Computed values

With DD-PBE0 on HSE06 geometries, we obtain for a nearest-neighbor V$_\text{Ga}$–Se$_\text{As}$ pair in zinc blende GaAs [F$\bar{4}$3m] (charge -1, spin 1/2, about Cs symmetry, nucleus: As with 4 Ga at 2.45 to 2.47 Å, 4.15 Å from the atom with the most spin, mean of 2 alike) (remark: probably depends on the cell's size; the isotropic part lacks core polarization) a ⁷⁵As isotropic hyperfine coupling constant a$_{iso}$ of 7.22 MHz and an axial hyperfine interaction parameter b for ⁷⁵As (where A∥ = a + 2b) of 10.2 MHz.